First-principles data

LDA predicts that ordered Sn₀.₅Ge₀.₂₅Si₀.₂₅ (I2₁2₁2₁) (remark: doubtful: it includes the strain energy of another functional's geometry) has a formation energy from the elements of 0.09 eV atom⁻¹.
r2SCAN predicts that Mg₂Cd₄S₃Se₃ (P2/m) has a calculated smallest valence-to-conduction band gap at the same k-point of 1.052 eV.
MACE-MPA-0+D3(BJ) (machine-learned potential) predicts that ordered BaHf₀.₅Zr₀.₅O₃ (Fm-3m) ((001) in-plane biaxial strain of -1%) has an E(ε) − E(0) of 3.343 meV atom⁻¹ and an average of the two in-plane principal stresses (tension taken as positive) of -3.678 GPa.
PET-OMat-S (machine-learned potential) predicts that Zn₂LaS₃ (P-3m1) (remark: doubtful: it relaxed to a cell whose proportions differ from the given one's by over 8%; without LO-TO splitting) has an ω_max(Γ) of 238 cm-1.
r2SCAN predicts that CdCo3Al2 (P4/mmm) has a formation energy from the elements of -0.18 eV atom⁻¹.
r2SCAN predicts that K₄OBrI (I4mm) has a calculated smallest valence-to-conduction band gap at the same k-point of 1.581 eV.
r2SCAN gives Rb₂TeO₃ (P321) (keeping the Cs₂TeO₃ lattice) a mean nearest-neighbour (NN) spacing of 2.276 Å and a mean bond length between the Rb site and its 6 nearest neighbours of 3.131 Å.
rVV10 predicts that GeBiTe₂Se (C2) (+1% (001) biaxial strain, out-of-plane dimension fixed) has an E(ε) − E(0) of 1.601 meV atom⁻¹ and an average of the two in-plane principal stresses (tension taken as positive) of 0.761 GPa.
PET-OMAD-S (machine-learned potential) gives ordered Y₂CS₀.₅Se₀.₅ (P-6m2) a B0 of 104 GPa.
r²SCAN+rVV10 gives GeAs₄STe₆ (P-3m1) an average volume per atom of 26.7 Å³/atom.
PBEsol predicts that CdHgZnTe₃ (Imm2) (remark: without LO-TO splitting) has an ω_max(Γ) of 173 cm-1.
r2SCAN predicts that CuHg2GaTe4 (I-42m) (remark: without LO-TO splitting) has an ω_max(Γ) of 188 cm-1.
PBEsol gives ordered ZnS₀.₂Te₀.₈ (R3m) a calculated smallest valence-to-conduction band gap at the same k-point of 0.503 eV.
PBEsol gives Ru₃Ni (P-6m2) a softest optical mode frequency at q = 0 (negative if unstable) of 131.4 cm-1, a phonon-limited in-plane resistivity ρab at 300 K of 9.464 μΩ cm, a phonon-limited resistivity along the c axis at 300 K of 13.34 μΩ cm, an electron-phonon mass enhancement parameter λ of 0.344 and an average distance an electron travels between collisions at 300 K of 6.405 nm.
vdW-DF3-opt1 gives Ir4As4TeSe3 (R3) (remark: doubtful: it includes the strain energy of another functional's geometry) a formation energy from the elements of -0.45 eV atom⁻¹.
PET-OMAD-S (machine-learned potential) gives ordered MgGe₂Te₁.₅Se₁.₅ (Cm) an average volume per atom of 23.9 Å³/atom.